{"formula": "Co₂Ni₃Si₁₀", "sg": "C2/m", "case": "Fe incorporated on the Ni sublattice (site 2 of 2), 1 in 6", "xc": "DFT-LDA", "density of states N(E) averaged over approximately E_F ± 0.4 eV [states/eV per atom]": 0.238}
{"formula": "B1 CrN", "case": "W incorporated on the Cr sublattice, 1 in 16", "xc": "GGA-PBEsol", "remark": "not the ground state", "density of states N(E) averaged over approximately E_F ± 0.4 eV [states/eV per atom]": 0.863, "degree of spin polarisation around E_F [%]": 49.26, "total spin moment per cell [μB]": 32.24, "highest spin magnetic moment among all atomic sites [μB]": 1.873}
{"formula": "Ru₄RhCoAl₆", "sg": "P4mm", "case": "Ga incorporated on the Al sublattice (next to 6 Al, 2 Co, 2 Rh and 4 Ru), 8.33% Ga", "xc": "GGA-PBEsol", "remark": "doubtful", "density of states N(E) averaged over approximately E_F ± 0.4 eV [states/eV per atom]": 0.552}
{"formula": "Mg₄AlInB₁₂", "sg": "Immm", "xc": "r²SCAN", "density of states N(E) averaged over approximately E_F ± 0.4 eV [states/eV per atom]": 0.152}
{"formula": "ZrTi₃Re₈", "sg": "P3m1", "xc": "revTPSS", "density of states N(E) averaged over approximately E_F ± 0.4 eV [states/eV per atom]": 1.060}
{"formula": "Ge2Si3C3Sn2", "sg": "P3m1", "case": "Al substituting for Ge (4-fold site), 25% Al", "xc": "WC", "density of states N(E) averaged over approximately E_F ± 0.4 eV [states/eV per atom]": 0.116}
{"formula": "Y₂PCl₃", "sg": "P4/mmm", "case": "O incorporated on the P sublattice, 1 in 4", "xc": "GGA-PBEsol", "density of states N(E) averaged over approximately E_F ± 0.4 eV [states/eV per atom]": 0.133}
{"formula": "WMoN2", "sg": "Pmm2", "case": "neutral Mo vacancy, 32-atom cell", "xc": "GGA-PBE", "density of states N(E) averaged over approximately E_F ± 0.4 eV [states/eV per atom]": 0.462}
{"formula": "Au₂InSnSb₂", "sg": "R3m", "xc": "GGA-PBEsol", "density of states N(E) averaged over approximately E_F ± 0.4 eV [states/eV per atom]": 0.415}
{"formula": "Pt₂GeSi", "sg": "P2₁/m", "case": "As incorporated on the Ge sublattice, 25% As", "xc": "GGA-PBE", "density of states N(E) averaged over approximately E_F ± 0.4 eV [states/eV per atom]": 0.325}
{"formula": "Ti3Hf2C2N3", "sg": "R3m", "case": "neutral C vacancy (next to 3 Hf and 3 Ti), 40-atom cell", "xc": "GGA-PBE", "density of states N(E) averaged over approximately E_F ± 0.4 eV [states/eV per atom]": 0.346}
{"formula": "ZrTiSi₄", "sg": "P2₁/m", "xc": "GGA-PBE", "density of states N(E) averaged over approximately E_F ± 0.4 eV [states/eV per atom]": 0.278}
{"formula": "AgNiIn₄", "sg": "I422", "xc": "GGA-PBEsol", "density of states N(E) averaged over approximately E_F ± 0.4 eV [states/eV per atom]": 0.450}
{"formula": "PtInGa", "sg": "F4̄3m", "case": "Ni incorporated on the Pt sublattice, 1 in 8", "xc": "GGA-PBEsol", "density of states N(E) averaged over approximately E_F ± 0.4 eV [states/eV per atom]": 0.424}
{"formula": "ZrPtSiGe", "sg": "Pmn21", "xc": "optB88-vdW", "density of states N(E) averaged over approximately E_F ± 0.4 eV [states/eV per atom]": 0.400}
{"formula": "Al₃GaTe₃Se", "sg": "Immm", "xc": "optB86b-vdW", "density of states N(E) averaged over approximately E_F ± 0.4 eV [states/eV per atom]": 0.374}
{"formula": "TiSnSe₄", "sg": "P2₁/m", "xc": "DFT-LDA", "density of states N(E) averaged over approximately E_F ± 0.4 eV [states/eV per atom]": 0.327}
{"formula": "Al₃V₂As₃", "sg": "R32", "xc": "r²SCAN", "density of states N(E) averaged over approximately E_F ± 0.4 eV [states/eV per atom]": 0.482, "degree of spin polarisation around E_F [%]": 19.22, "highest spin magnetic moment among all atomic sites [μB]": 1.868}
{"formula": "Re₄S₃Se₂Te₃", "sg": "Cm", "xc": "PBE+D3(BJ)", "density of states N(E) averaged over approximately E_F ± 0.4 eV [states/eV per atom]": 0.321}
{"formula": "KLaRuO₄", "sg": "I4mm", "case": "N incorporated on the O sublattice (next to 1 Ru), under +3% of biaxial strain in the (001) plane, 5% N", "xc": "GGA-PBEsol", "density of states N(E) averaged over approximately E_F ± 0.4 eV [states/eV per atom]": 0.658}
{"formula": "InGaNAs", "sg": "R3m", "xc": "DFT-LDA", "density of states N(E) averaged over approximately E_F ± 0.4 eV [states/eV per atom]": 0.277}
{"formula": "MgCu₄Sn", "sg": "F4̄3m", "case": "neutral interstitial H atom, 24-atom cell", "xc": "GGA-PBEsol", "density of states N(E) averaged over approximately E_F ± 0.4 eV [states/eV per atom]": 0.159}
{"formula": "GeSi7", "sg": "R3", "case": "Bi substituting for Ge, 1 in 4", "xc": "rSCAN", "density of states N(E) averaged over approximately E_F ± 0.4 eV [states/eV per atom]": 0.158}
{"formula": "YAg₄In", "sg": "F4̄3m", "xc": "GGA-PBEsol", "density of states N(E) averaged over approximately E_F ± 0.4 eV [states/eV per atom]": 0.146}